compound	symmetry	system	theory	remark	ionization energy [eV]
monoclinic GaIn5TeSe5	Cm	two-dimensional structure, 1L nanosheet	rVV10	doubtful	5.79
monoclinic InPS2Se2 (100) surface	C2	8.8 Å thick film	PBEsol	-	5.92
monoclinic AuCsTeSe2 (001) surface	C2/c	14.5 Å thick film	r2SCAN	-	4.83
SnCaO3	-	(110)-oriented film, ~12 Å thick, indexed on the ordered crystal's axes, outermost Ca replaced by Sr	PBEsol	doubtful: the cells may differ in a second way, such as a distortion that only some of them made, so their differences needn't come from the stated change	5.27
SrReF6	Fm-3m	(001) surface, 13.0 Å film	r2SCAN	-	5.74
orthorhombic Hg2MgS3 (010) surface	Imm2	18.4 Å thick film	HSE06	-	6.63
Sr2SbBr	R-3m	(11-20) surface, 9.5 Å film	r2SCAN	-	3.82
TaAsO5	-	(100)-oriented film, ~10 Å thick, indexed on the ordered crystal's axes, outermost O replaced by S	MS0	-	6.49
monoclinic LaRb2CsF6 (010) surface	C2/m	7.0 Å thick film	HSEsol	-	7.90
MnPdO4	-	N substituting for O (next to 2 Mn and 1 Pd) in a sheet, 1 in 24	PBEsol	not the ground state; doubtful	7.41
CdI2	-	sheet	HISS	-	7.37
Pb2CaO2Cl2	-	two-dimensional structure	r2SCAN+rVV10	-	6.41
monoclinic CoLaC2 (010) surface	Cc	10.8 Å thick film	PBEsol	-	3.02
Cu2MnSiS4	I-42m	(100) surface, 5.3 Å film	HSE06	-	6.08
tetragonal In2CuAgSe4 (100) surface	I-42m	8.9 Å thick film	r2SCAN	-	5.67
orthorhombic Nb2BaO6 (100) surface	Pbam	9.1 Å thick film	PBEsol	-	5.93
As2O3	-	two-dimensional structure	r2SCAN	-	6.33
orthorhombic InCa3N3 (001) surface	Cmcm	12.5 Å thick film	HISS	-	4.23
monoclinic AlBa2SiP (010) surface	P21/m	13.0 Å thick film	PBEsol	-	3.01
cotunnite HfO2 (010) surface	-	9.9 Å thick film	r2SCAN+rVV10	-	7.44
CsNaTe	P4/nmm	(100) surface, 7.9 Å film	MVS	-	4.08
hexagonal Al2AuAgO4 (11-20) surface	P-6m2	7.2 Å thick film	HSE06	-	4.78
trigonal BiHgAs (11-20) surface	P3m1	6.1 Å thick film	r2SCAN	-	4.54
orthorhombic KRb2OCl (110) surface	Cmcm	7.9 Å thick film	HSE12s	-	2.53